We ran ωB97X-D3(BJ) on the transition state of the gas-phase reaction MoCp2 + Si(NH2)(OSiH3)3 → MoH(NHSi(OSiH3)3)Cp2 (triplet path; second reactant: a molecular model of an amino group on oxide; surface modeled: silicon oxynitride) and found that its bond-breaking H···N distance is 1.39 Å, its MBO(H–N) for the breaking bond is 0.30, its Mo···H separation in the nascent bond is 1.72 Å, its Mayer bond order of the incipient Mo···H bond is 0.59, its Mo···N separation in the nascent bond is 2.17 Å and its Mayer bond order of the incipient Mo···N bond is 0.38.
When AlAs (F-43m) with Si on 6.25% of the As sites (1.4×10²¹ cm⁻³) (periodic array of neutral dopants, at the undoped r2SCAN lattice, no spin-orbit coupling) is calculated with HSE06 on r²SCAN geometries (remark: not checked against measurements), the number of delocalised holes introduced per dopant is 1 and the computed undoped host band gap is 2.085 eV.
We ran DD-PBE0 on HSE06 geometries on a phosphorus dopant on a germanium site adjacent to an aluminum dopant on a germanium site in hexagonal germanium dioxide (charge +1, spin 1/2, about C1 symmetry, nucleus: O with 1 Al at 1.71 Å and 1 Ge at 1.73 Å, 2.7 Å from the atom with the most spin) (remark: HSE06, which gave the structure, may spread the hole too far) and found that its isotropic hyperfine interaction with the oxygen-17 nucleus is -13.1 MHz, its A_dip(¹⁷O) (A∥ = A_iso + 2A_dip) is -12.0 MHz, its CQ(¹⁷O) is -5.71 MHz and its Voronoi atomic spin population ρ is 0.067 electrons.
We ran RPBE//rev-vdW-DF2 on the reaction chd* → cyclo[CH2CHCHCHCHCH]* + H* on Mo(110) precovered with 2.3 acac per nm² (1.75 nm² cell, acac: acetylacetonate, chd: 1,3-cyclohexadiene) (remark: the layer has a lower arrangement that the search missed; any barrier to entering the layer is left out) and found that its saddle-point energy with respect to the gaseous reactant is 1.27 eV.